Calculated properties

According to HSE06, NbSSe5Ti2 (No. 156) (+3% biaxial strain in the (0001) plane) has a density of states within about 0.2 eV of the Fermi energy of 0.306 states/eV per atom.
At the optB86b-vdW level, Se2TaTe2Zr (No. 164) (at 1.5 GPa) shows a density of states within about 0.2 eV of the Fermi energy of 0.487 states/eV per atom.